DFT results

freestanding GaN thin film with (0001) orientation and 6 cation layers derived from the wurtzite structure (P63mc), 2×2 cell, with 2 × (NH2⁻ added on the positive face and H⁺ added on the negative face) per 35 Å² cell | r2SCAN+rVV10 (remark: not checked against measurements) | mean bond length of N bound to 3 cations (at the polarization's negative face) 1.86 Å | mean Bader charge of N bound to 3 cations (at the polarization's negative face) -1.56 e | mean bond length of NH bound to 3 cations (at the polarization's negative face) 1.95 Å | mean Bader charge of NH bound to 3 cations (at the polarization's negative face) -1.08 e